tetragonal V₇Fe [I4/mmm] / DFT-r2SCAN / mean Fe spin moment together with the spin it induces in its surroundings: 1.34 μB
hexagonal Cs₆VP₄ [P6₃mc] / DFT-r2SCAN / mean V spin moment together with the spin it induces in its surroundings: 0.23 μB
hexagonal Y₃FeGa₃Sn₂ [P6̄2m] / DFT-r2SCAN / mean Fe spin moment together with the spin it induces in its surroundings: 1.57 μB
hexagonal LaNi₂Pt₃ [P6/mmm] / DFT-r2SCAN / mean Ni spin moment together with the spin it induces in its surroundings: 0.48 μB
orthorhombic SrCaAl [Pnma] / DFT-r2SCAN / mean Al spin moment together with the spin it induces in its surroundings: 0.34 μB
orthorhombic MgV₂O₄ [Pbcm] / DFT-r2SCAN / mean V spin moment together with the spin it induces in its surroundings: 1.84 μB
tetragonal SrFeIrAs₂ [I4̄m2] / DFT-r2SCAN / mean Fe spin moment together with the spin it induces in its surroundings: 2.9 μB
rhombohedral V₁₂Co [R3̄m] / DFT-r2SCAN / mean Co spin moment together with the spin it induces in its surroundings: 0.62 μB